Computed values

formula, space group, theory, remark, result, experiment
CoNi3Pd2, P2/m, HSE06 hybrid DFT, -, density of states within about 0.2 eV of the Fermi level 0.208 states/eV per atom; spin polarisation near the Fermi level -13.09 %; largest spin moment on one atom 2.217 μB, -
NbCd2Ag, P4/mmm, mBEEF, -, formation energy 0.1 eV/atom, -
Y2ScCu, P4mm, DFT (PBEsol), -, volume 24 Å³/atom, -
BaPt4Mg, F-43m, MS-PBEl, -, volume 19 Å³/atom, -
Mg2B, R-3m, BLYP, -, density of states within about 0.2 eV of the Fermi level 0.320 states/eV per atom, -
MgPt3O8, R-3m, r2SCAN+D3(BJ), without LO-TO splitting, highest zone-center phonon 623 cm-1, -
NbMoPt4, Pmmm, DFT (PBEsol), -, density of states within about 0.2 eV of the Fermi level 0.583 states/eV per atom; shear modulus (Hill average) 140.7 GPa; Young's modulus (Hill average) 363.2 GPa; Poisson's ratio (Hill average) 0.291; longitudinal speed of sound in a polycrystal 5.199 km/s; transverse speed of sound in a polycrystal 2.824 km/s, -
Sr2AuN, R-3m, HSE06 hybrid DFT, -, calculated smallest direct gap 1.332 eV, -
AgCu, R-3m, WC, -, "density of states within about 0.2 eV of the Fermi level 0.280 states/eV per atom; mean Fermi velocity 12.53 10⁵ m/s; Drude plasma energy (mean over directions) 8.995 eV; Drude plasma energy (in the basal plane) 9.039 eV; Drude plasma energy (along c) 8.906 eV; resistivity times mean free path, ρλ (mean over directions) 7.733 10⁻¹⁶ Ω m²", -
KLiSO4, F-43m, r2SCAN meta-GGA, doubtful, hole mass (harmonic mean over directions) 2.535 m_e, -
Ca2Sb2O7, C2/m, MACE-MPA-0+D3(BJ) (machine-learned potential), -, shear modulus (Hill average) 23.77 GPa; Young's modulus (Hill average) 64.66 GPa; Poisson's ratio (Hill average) 0.360; longitudinal speed of sound in a polycrystal 5.202 km/s; transverse speed of sound in a polycrystal 2.435 km/s; elastic Debye temperature 321.2 K, -
beta-Ti3Au, Pm-3n, r2SCAN meta-GGA, -, calculated band gap 0.0 eV, "band gap 0 eV (A15, a metal, no gap)"